Simulation summary

When tetragonal BaFe2As2 (space group I4/mmm) is calculated with PBE (remark: doubtful: it includes the strain energy of another functional's geometry), the E_f is -0.53 eV atom⁻¹.
We ran PBEsol on ZnCdGeSiO6 (space group R3) and found that its E_f is -1.89 eV atom⁻¹.
When In3Al2P3As2 (space group Cm) is calculated with PET-MAD-S 1.6 (machine-learned potential), the E_f is -0.49 eV atom⁻¹.
We ran PBE on LuYIr6BC3 (space group P-6m2) and found that its E_f is -0.08 eV atom⁻¹.
When In3P2Sb (space group Imm2) is calculated with PBEsol, the E_f is -0.15 eV atom⁻¹.
When Sn3ZnO4 (space group Pmm2) is calculated with SevenNet-l3i5+D3(BJ) (machine-learned potential), the E_f is -1.26 eV atom⁻¹.
We ran PET-OMat-S (machine-learned potential) on Ta2Nb2C3N (space group P3m1) and found that its E_f is -0.66 eV atom⁻¹.
When a two-dimensional structure of HfZrP2Cl2 (space group Pm) (1 layer thick) is calculated with PET-OMat-S+D3(BJ) (machine-learned potential), the E_f is -1.13 eV atom⁻¹.
We ran PBEsol on ZrSn2GeO8 (space group I-4) and found that its E_f is -2.14 eV atom⁻¹.
When Co2GeSi (space group P2_1) is calculated with LDA (remark: doubtful: it includes the strain energy of another functional's geometry), the E_f is -0.41 eV atom⁻¹.
When K4TiO4 (space group P-1) is calculated with MACE-MPA-0 (machine-learned potential), the E_f is -2.21 eV atom⁻¹.
We ran PBEsol on InAlPAs (space group R3m) (remark: doubtful: it includes the strain energy of another functional's geometry) and found that its E_f is -0.30 eV atom⁻¹.